formula	symmetry	system	theory	remark	EB(B 1s) − EB(B 1s, perfect crystal) [eV]
h-boron nitride	P63/mmc, hexagonal	B-N pair (B_N–N_B), at the measured lattice, charge 0, atom: B with 2 N at 1.41 to 1.45 Å and 1 B at 1.67 Å, 1.6 Å from the defect	PBEsol ΔSCF on r2SCAN geometries	such values missed their lab check, which had only other elements	-1.27